Computed values

ordered Ba0.5Ca0.5Au2Si2 (space group Cmmm) was studied in SevenNet-0 (machine-learned potential), where its E_form equals -0.48 eV/atom.

Ba8CuAu3 (space group C2/m) was studied in r2SCAN, where its E_form equals -0.40 eV/atom.

Within r2SCAN-L, IrRhZnAl (space group F-43m) is found to have an E_form of -0.72 eV/atom.

Na2LiWO3F3 (space group R3) was studied in PBEsol, where its E_form equals -2.54 eV/atom.

Within optB88-vdW, YSc2InN4 (space group I-4m2) (remark: doubtful: it includes the strain energy of another functional's geometry) is found to have an E_form of -1.74 eV/atom.

Within r2SCAN, In5Ga2As7 (space group R3m) is found to have an E_form of -0.39 eV/atom.

Within HSE06, TiTaPtAl3 (space group Amm2) is found to have an E_form of -0.64 eV/atom.

Within r2SCAN, HfNb2MoC4 (space group P2/m) is found to have an E_form of -0.62 eV/atom.